Computed values

180° domain wall on (010) in polar orthorhombic (Pca21) ZrO2, wall preserving the tetragonal pattern but offsetting the polar layers by half a cell, Δa/a = 0% and Δb/b = -3% at right angles to the polar axis by DFT (PBEsol) (remark: not checked against measurements) => wall energy 346.9 mJ/m², barrier for the whole wall to move one step (with oxygen staying in its cation tetrahedron) 69.7 mJ/m², change in polarization across the wall (with oxygen staying in its cation tetrahedron) 121.6 μC/cm²
180° domain wall on (010) in polar orthorhombic (Pca21) HfO2, ε_biax = +1% in the plane ⊥ polar axis, tetragonal pattern kept, polar layers shifted by ½ cell by HSE06 on r2SCAN+rVV10 geometries (remark: not checked against measurements) => wall energy 310.5 mJ/m²
180° domain wall on (100) in polar orthorhombic (Pca21) Hf0.5Zr0.5O2, with the tetragonal pattern reversed and the polar layers in register, cations ordered in planes that alternate along a by DFT (r2SCAN) (remark: not checked against measurements) => wall energy 260.9 mJ/m², barrier for the whole wall to move one step (with oxygen crossing the cation plane) 55.1 mJ/m², change in polarization across the wall (with oxygen crossing the cation plane) 137.1 μC/cm²